Computed values

Ga-Zn-O in the amorphous phase (Ga:Zn at. ratio 1:5), O atom (of a hydroxyl; neighbours Zn at 2.01 Å (which has 4 O), Zn at 2.03 Å (3 O), Zn at 2.06 Å (4 O); H at 0.980 Å; 0.98 Å from the defect) at interstitial H (charge -1; as a hydroxyl; nearest metals Zn at 2.4 Å, Zn at 2.5 Å, Zn at 2.5 Å, Zn at 2.6 Å and Ga at 2.8 Å) by HSE06 ΔSCF on r²SCAN geometries (remark: a learned potential made the glass; metals trap two of the electrons, and in HSE06 such forms are almost never as stable as charge +1; includes a lasting rearrangement of the glass; without the cell's charged background, about 0.2 eV higher per unit of positive charge) → O 1s core-level shift (CLS) from the mean O binding energy in the pristine film 1.42 eV
amorphous In-Zn oxide (In:Zn = 1:3), O atom (neighbours Zn at 1.92 Å (which has 4 O), Zn at 1.98 Å (4 O), Zn at 2.04 Å (4 O), Zn at 2.14 Å (4 O); 2.38 Å from the defect) at an O vacancy holding two H (charge 0; as two H on metals; the missing O was bonded to 4 Zn; nearest metals Zn at 1.7 Å, Zn at 2.0 Å, Zn at 2.5 Å, Zn at 3.1 Å and Zn at 3.4 Å) by HSE06 ΔSCF on r²SCAN geometries (remark: not checked against measurements; a learned potential made the glass; includes a lasting rearrangement of the glass) → O 1s core-level shift (CLS) from the mean O binding energy in the pristine film -0.35 eV
α-cristobalite SiO2(101) surface with 4.9 single silanol groups per nm², O atom (in C2H3Cl2HfO2; bonded to C and Hf; one of 2 alike) of the adsorbed product of the step O-HfCl3* + AcOH → O-HfCl2(OAc)* + HCl (earlier: HfCl4 binds at O-H and loses Cl as HCl), coverage 0.61 per nm² by r²SCAN ΔSCF on r²SCAN+rVV10 geometries (remark: not checked against measurements; the product may have lower forms) → O 1s binding energy shift relative to O bonded to C in gas-phase AcOH 0.01 eV, initial-state contribution to the O 1s core-level shift relative to O bonded to C in gas-phase AcOH 1.30 eV, final-state term of ΔBE(O 1s) vs. gas-phase AcOH (reference O bonded to C) -1.29 eV
In-Ga-O in the amorphous phase (In:Ga at. ratio 2:1), O atom (of a hydroxyl; neighbours In at 2.12 Å (which has 6 O), In at 2.17 Å (6 O), In at 2.34 Å (6 O); H at 0.998 Å; 1.0 Å from the defect) at interstitial H (charge +1; as a hydroxyl; nearest metals In at 2.4 Å, In at 2.4 Å, In at 2.7 Å, Ga at 2.7 Å and Ga at 2.9 Å) by HSE06 ΔSCF on r²SCAN geometries (remark: a learned potential made the glass; without the cell's charged background, about 0.2 eV higher per unit of positive charge) → O 1s core-level shift (CLS) from the mean O binding energy in the pristine film 1.44 eV
monoclinic gallium sesquioxide, complex formed by interstitial Ga and an In atom occupying a Ga lattice site, charge +3, on the Ga site with 4 O at 1.84 to 1.87 Å and the Ga site with 6 O at 1.94 to 2.07 Å, atom: O with 3 Ga at 1.90 to 2.06 Å and 1 In at 2.22 Å, 2.2 Å from the defect by r²SCAN ΔSCF (remark: such values missed their lab check) → O 1s XPS chemical shift vs. the equivalent site in the defect-free crystal 1.49 eV, O 1s binding energy minus its site-averaged value in the defect-free lattice 1.59 eV, initial-state component of the oxygen 1s XPS chemical shift, referenced to the same crystallographic site in the defect-free host 1.50 eV, screening contribution to the O 1s binding-energy shift with respect to the corresponding site in the pristine crystal -0.01 eV
monoclinic HfO2 (P21/c), Lu on Hf's site next to S on O's site, charge +1, on the O site with 3 Hf at 2.04 to 2.14 Å, atom: O with 1 S at 1.72 Å, 2 Hf at 2.14 to 2.49 Å and 1 Lu at 2.21 Å, 1.7 Å from the defect by HSE06 ΔSCF on r²SCAN geometries (remark: such values missed their lab check) → O 1s XPS chemical shift vs. the equivalent site in the defect-free crystal 2.13 eV, O 1s binding energy minus its site-averaged value in the defect-free lattice 1.88 eV
SiO2 on Si(111), O atom (bonded to 2 Si at 1.63 to 1.64 Å with an angle of 150°; 0.0 Å from the defect's centre; 4.2 Å into the amorphous SiO2 from the interface) at an O dangling bond (backed by one Si) (charge +1; 4.2 Å into the amorphous SiO2 from the interface) in a stack by r²SCAN ΔSCF on HSE06 geometries (remark: atoms' shifts narrowly missed their lab check; one small model of the interface; atoms move off their sites; the defect has rebonded away from its first site; not converged with the cell's size) → O 1s core-level shift relative to the same atom in the defect-free structure -0.30 eV
bare h-La2O3(0001), surface O atom (bonded to 2 La, and to C of the adsorbate; 1.2 Å above the adsorbate-free surface's top heavy atom) beside reacted hexafluorobutadiene (split into 3 × F (on La) and C4F3 (on La and O)), coverage 0.83 per nm² by r²SCAN ΔSCF on r²SCAN+rVV10 geometries (remark: its lab check passed, but had no case like this; the substrate's O line converged slowly; other products may be lower; a little less sure, as it converged slowly) → E_B(O 1s) − E_B(substrate O 1s) 3.59 eV, final-state (screening) contribution to the O 1s binding energy shift from the substrate line 1.28 eV
In-Zn-O in the amorphous phase (In:Zn at. ratio 1:2), random atom, defect-free by HSE06 ΔSCF on r²SCAN geometries (remark: not checked against measurements; a learned potential made the glass) → ΔBE(O 1s) vs. the defect-free film's O mean, avg. of the 6 sites bonded to 3 In + 1 Zn 0.03 eV, ΔBE(O 1s) vs. the defect-free film's O mean, avg. of the 19 sites bonded to 1 In + 3 Zn 0.05 eV, ΔE_B(O 1s) relative to the O average in the defect-free film (mean of the 3 sites coordinated to 4 Zn) 0.33 eV, average Zn 2p chemical shift from the mean zinc binding energy in the defect-free film (14 sites) 0.11 eV, Zn 2p BE shift vs. the defect-free film's Zn mean (lowest of 14 sites) -0.16 eV, Zn 2p chemical shift with respect to the average Zn 2p binding energy in the defect-free film, highest of 14 sites 0.69 eV
tetragonal tin(II) oxide, complex formed by an In atom occupying a Sn lattice site and a F atom occupying an O lattice site, charge 0, atom: O with 3 Sn at 2.16 to 2.23 Å, 1 In at 2.41 Å and 1 F at 2.70 Å, 2.4 Å from the defect by HSE06 ΔSCF on r²SCAN geometries (remark: such values missed their lab check) → ΔBE(O 1s) vs. defect-free bulk -0.20 eV
a-HfO2-coated MoS2 monolayer, O atom (bonded to 1 H at 0.99 Å and 3 Hf at 2.27 to 2.29 Å; bonded to the added H; 5.0 Å into the amorphous HfO2 from the interface) at interstitial H (charge +1; 5.4 Å into the amorphous HfO2 from the interface) in a stack by r²SCAN ΔSCF on HSE06+D3(BJ) geometries (remark: atoms' shifts narrowly missed their lab check; one small model of the interface) → O 1s CLS vs. mean BE inside defect-free a-HfO2 1.65 eV
amorphous HfO2 film on amorphous InGa3Zn2O8, O atom (bonded to 2 Ga at 1.87 to 1.89 Å and 1 Ti at 2.12 Å; bonded to the added Ti; 4.1 Å into the amorphous InGa3Zn2O8 from the interface) at Ti on Ga's site with added H (charge +2; 2.7 Å into the amorphous InGa3Zn2O8 from the interface) in a stack by PBEsol ΔSCF on HSE06 geometries (remark: atoms' shifts narrowly missed their lab check; one small model of the interface; includes a wider rearrangement of the stack) → O 1s core-level shift relative to the same atom in the defect-free structure -0.82 eV, O 1s initial-state shift referenced to the same atom without the defect -0.90 eV, final-state contribution to the O 1s core-level shift relative to the same atom without the defect 0.08 eV
In-Zn-O in the amorphous phase (In:Zn at. ratio 5:1), O atom (of a hydroxyl; neighbours In at 2.24 Å (which has 6 O), In at 2.30 Å (6 O), In at 2.32 Å (5 O); H at 0.973 Å; 0.97 Å from the defect) at interstitial H (charge -1; as a hydroxyl; nearest metals In at 2.6 Å, In at 3.0 Å, In at 3.0 Å, In at 3.3 Å and In at 3.3 Å) by LAK ΔSCF on r²SCAN geometries (remark: a learned potential made the glass; the structure isn't a minimum in HSE06; it may ionize in a larger cell; metals trap two of the electrons, and in HSE06 such forms are almost never as stable as charge +1; includes a lasting rearrangement of the glass; without the cell's charged background, about 0.2 eV higher per unit of positive charge) → O 1s core-level shift (CLS) from the mean O binding energy in the pristine film 2.03 eV
amorphous Al2O3 film on amorphous InGaZnO4, O atom (bonded to 1 Ga at 1.91 Å, 1 Sn at 2.03 Å and 1 In at 2.14 Å; bonded to the added Sn; 1.5 Å into the amorphous InGaZnO4 from the interface) at Sn on Ga's site with added F (charge 0; 2.8 Å into the amorphous InGaZnO4 from the interface) in a stack by PBEsol ΔSCF on HSE06 geometries (remark: atoms' shifts narrowly missed their lab check; one small model of the interface; includes a wider rearrangement of the stack) → O 1s CLS vs. mean BE inside defect-free a-InGaZnO4 0.07 eV, initial-state O 1s CLS vs. the mean line of the defect-free a-InGaZnO4 interior -0.16 eV, screening contribution to the O 1s binding-energy shift with respect to the average inside the a-InGaZnO4 without the defect 0.23 eV
amorphous SiO2 between Mo(110) electrodes with 1.8 more O per nm², O atom (bonded to 2 Mo at 1.97 to 2.08 Å and 1 La at 2.21 Å; bonded to the added La; 1.3 Å outside the electrode's outer plane) at La on Mo's site (1.6 Å into the amorphous SiO2 from the electrode's outer plane) in a stack by r²SCAN ΔSCF (remark: atoms' shifts narrowly missed their lab check; one small model of the interface; the stack has a lower, rebuilt form; includes a wider rearrangement of the stack; atoms move off their sites; the shift's zero is unsure by a few tenths of an eV) → ΔE_B(O 1s) relative to the mean E_B 3 to 5.5 Å from the metal in amorphous SiO2 without the defect -2.34 eV
amorphous In-Zn oxide (In:Zn = 1:5), O atom (neighbours Zn at 1.95 Å (which has 4 O), Zn at 1.96 Å (4 O), Zn at 1.96 Å (4 O), Zn at 2.01 Å (4 O)), defect-free, quenched sample 4 by LAK ΔSCF on r²SCAN geometries (remark: not checked against measurements; a learned potential made the glass) → O 1s core-level shift (CLS) from the mean O binding energy in the pristine film 0.20 eV